Computed values

DFT-r2SCAN run on monoclinic Mg2Nb2S7 (space group C2/m, no. 12) (remark: without LO-TO splitting) finished: highest zone-center phonon = 449 cm⁻¹
DFT-r2SCAN run on Mg2YCu2 (space group I4/mmm), on the lattice of Mg2YPd2 (remark: without LO-TO splitting) finished: highest zone-center phonon = 328 cm⁻¹
DFT-r2SCAN run on trigonal KTe2Y (space group P-3m1, no. 164) (remark: without LO-TO splitting) finished: highest zone-center phonon = 191 cm⁻¹
DFT-PBEsol run on hexagonal AuBaGe (space group P-6m2, no. 187) (remark: without LO-TO splitting) finished: highest zone-center phonon = 178 cm⁻¹
DFT-PBEsol run on CdZn2S3 (space group P3m1), at 1.5 GPa (remark: without LO-TO splitting) finished: highest zone-center phonon = 347 cm⁻¹
DFT-PBEsol run on tetragonal AlCu2Ni2 (space group I4/mmm, no. 139), (001) biaxial strain, ε = -1% (remark: without LO-TO splitting) finished: highest zone-center phonon = 338 cm⁻¹
PET-OMat-S (machine-learned potential) run on orthorhombic CGe5Sn2 (space group Cmm2, no. 35), (100) biaxial strain, ε = +0.8% (remark: without LO-TO splitting) finished: highest zone-center phonon = 455 cm⁻¹
SevenNet-l3i5 (machine-learned potential) run on tetragonal Ba2FLaO3 (space group P4/nmm, no. 129) (remark: without LO-TO splitting) finished: highest zone-center phonon = 517 cm⁻¹
DFT-PBEsol run on tetragonal Ge2Ni3Pd (space group P4mm, no. 99) (remark: without LO-TO splitting) finished: highest zone-center phonon = 309 cm⁻¹
DFT-r2SCAN run on Al5AsSb4 (space group R3m) (remark: without LO-TO splitting) finished: highest zone-center phonon = 359 cm⁻¹
LDA+U run on Ba2AgO2F (space group R-3m) (remark: without LO-TO splitting) finished: highest zone-center phonon = 567 cm⁻¹
vdW-DF run on CaPt3ZnAl (space group P2/m) (remark: without LO-TO splitting) finished: highest zone-center phonon = 324 cm⁻¹